Calculated properties

Within r2SCAN, GaN with an amorphous Zr0.8Sc0.2O1.16N0.5 overlayer (remark: a learned potential made the glass) is found to have a mass density of the insulator of 5.097 g/cc and a high-frequency dielectric constant of the insulator of 5.527.
Within r2SCAN+rVV10, an Al3Sc(111)/ZrC(110) (rock salt type) stack is found to have an interface distance d_int of 2.03 Å.
Within r2SCAN+rVV10, Bi2O2S(110) (Pnnm)/CaUO4(01-12) (R-3m) is found to have a W_sep of 0.47 J/m², a shortest interatomic distance across the interface of 2.48 Å and an interface dipole potential of -0.13 eV.
P4/mmm TiAlN2(001) [rock salt (100)] on Fm-3m GeTe(100) was studied in r2SCAN+rVV10 (remark: this method failed a lab check: work of separation), where its W_sep equals 1.35 J/m².